Computed values

crystal	space group	functional	result
AgYGe2	No. 123	r2SCAN	states at the Fermi level per eV per atom of its element (Y 4d) 0.48; states at the Fermi level per eV per atom of its element (Ag 4d) 0.071; states at the Fermi level per eV per atom of its element (Ge 4s) 0.053; states at the Fermi level per eV per atom of its element (Ge 4p) 0.39
Ba2LaPd4Sn3	P-4m2	r2SCAN	plasma frequency 2.88 eV; rms Fermi velocity 3.91 ×10⁵ m/s; resistivity times mean free path 25.3 ×10⁻¹⁶ Ω m²; lowest plasma frequency 1.45 eV; highest plasma frequency 3.38 eV; resistivity times mean free path along best axis 18.3 ×10⁻¹⁶ Ω m²
SnTiMg2O6	No. 146	r2SCAN	volume 10.6 Å³/atom
C12H9ClN2O4S	No. 9	r²SCAN+rVV10	energy of formation -0.16 eV/atom
Ag9ZnAl2	P4/mmm	r2SCAN	states at the Fermi level per eV per atom of its element (Ag 4d) 0.046; states at the Fermi level per eV per atom of its element (Zn 3d) 0.004; states at the Fermi level per eV per atom of its element (Al 3p) 0.60
GaTi2Hf	No. 123	r2SCAN	colour CIELAB (L*) 81; colour CIELAB (a*) -1; colour CIELAB (b*) 3; colour CIELAB (C*) 3
CuNiHfSi2	No. 119	r2SCAN	interband ε2 (0.5 eV) 88; interband ε2 (0.75 eV) 31; interband ε2 (1 eV) 17; interband ε2 (1.25 eV) 15; interband ε2 (1.5 eV) 17; interband ε2 (2 eV) 21
CmZr2F12	No. 12	r2SCAN	formation energy with spin-orbit coupling -3.850 eV/atom; states at Fermi level with spin-orbit coupling 0.36 per eV per atom
Ag3K3As2	No. 166	r²SCAN+rVV10 shifted to the HSE06 gap	theoretical onset above band gap 0.01 eV; onset of direct absorption at 10 per μm 2.26 eV; direct absorption at 589 nm 8.3 per μm; efficiency of an ideal solar cell 0.5 μm thick by direct absorption 29.3 %
TaRhGaO6	No. 102	HSE06	sizes of the largest moments within atomic spheres (Rh) 0.56 μB
TaMgF6	No. 12	r2SCAN	magnetisation 0.10 T
SnMn2CsCl8	No. 147	r²SCAN+U+rVV10 shifted to the HSE06 gap	refractive index at 589 nm (across c) 2.09; refractive index at 589 nm (along c) 2.17